Simulation summary

PBE0@PBE predicts that 4H-zinc sulfide (P6_3mc, #186) has a computed E_gap of 4.2 eV. Measurements on ZnS (P63mc) find a band gap of 3.85 eV (4H). DFT (PBE) gives a free-standing 2D crystal of tungsten ditelluride an electron affinity of 3.6 eV.